formula; system; functional; result
solid Ru(C13H19)2 (C13H19 has SMILES C=C(C)[CH-]C1=CCC2CC1C2(C)C); molecular crystal, space group P21, 2 formula units per primitive cell, hypothetical packing copied from the Fe analogue; rev-vdW-DF2; "dens. 1.379 g cm⁻³; lattice parameter along the unique axis 11.701 angstrom"
wurtzite GaN with Si on 6.25% of the cation sites and compensating vacancies on 2.08% of the cation sites; stress-free, one quasi-random Ga44Si3N48 cell; r²SCAN+rVV10; "crystallographic density 5.932 g cm⁻³; effective polar phonon frequency perpendicular to c 554 cm-1; effective polar phonon frequency parallel to c 536 cm-1"
monoclinic (P21/c) Hf0.5Zr0.5O2 with Sc on 6.25% of the cation sites and compensating vacancies on 1.56% of the O sites; clamped to the polar phase's (001) plane at +3% biaxial strain, in its own lowest orientation, one quasi-random Hf15Zr15Sc2O63 cell; r²SCAN+rVV10; "crystallographic density 7.583 g cm⁻³; effective frequency of the polar lattice vibrations 339 cm-1"
P21/c Hf0.5Zr0.5O2 with 3.12% of the cations replaced by Mg, charge-balanced by O vacancies at 1.56% site concentration; clamped to the polar phase's (111) plane at +3% biaxial strain, in its own lowest orientation, one quasi-random Zr16Hf15MgO63 cell; r²SCAN+rVV10; "crystallographic density 7.889 g cm⁻³; effective frequency of the polar lattice vibrations 334 cm-1"